(0001) face of ruthenium with 25% of its hcp hollows filled by oxygen in a 2×2 superstructure, surface Ru atom (bonded to 9 Ru, and to 2 C and Co of the adsorbate; 1.0 Å below the adsorbate-free surface's top heavy atom) beside reacted dicobalt hexacarbonyl tert-butylacetylene (split into C12H9Co2O6 (on O and Ru) and H (on Ru)), θ = 0.57 nm⁻²
functional: r2SCAN on r2SCAN+rVV10 geometries
remark: other products may be lower
net Bader charge of the ruthenium atom in the ground state: 0.11 e
Bader charge of Ru with the core hole (hole charge included): -0.19 e